First-principles data

Cr (Im-3m), +4.5% shear strain between [001] and [110]; DFT-LDA; density of states within about 0.2 eV of the Fermi level 0.715 states/eV per atom; mean Fermi velocity 5.284 10⁵ m/s